## monoclinic gallia, complex of gallium-site iron and gallium-site aluminum, charge 0, spin 5/2, on the Ga site with 6 O at a mean 2.00 Å and the Ga site with 6 O at a mean 2.00 Å, about C1 symmetry, nucleus: O with 2 Ga at 1.83 Å and 1 Fe at 1.96 Å, 1.96 Å from the atom with the most spin
r2SCAN on HSE06 geometries results
remark: in a test radical the isotropic part was over 25% off the all-electron value
¹⁷O Fermi contact term: -18.1 MHz
¹⁷O dipolar hyperfine coupling T (A∥ = a_iso + 2T): -1.85 MHz

## monoclinic hafnium dioxide in No. 14, complex of oxygen-site nitrogen and hafnium-site calcium, charge 0, spin 1/2, on the O site with 3 Hf at a mean 2.08 Å, about C1 symmetry, nucleus: O with 1 N at 1.37 Å, 2 Hf at 2.15 to 2.16 Å and 1 Ca at 2.37 Å, 1.37 Å from the atom with the most spin
r2SCAN on HSE06 geometries results
remark: in a test radical the isotropic part was over 25% off the all-electron value
¹⁷O Fermi contact term: -29.3 MHz
¹⁷O dipolar hyperfine coupling T (A∥ = a_iso + 2T): -30.7 MHz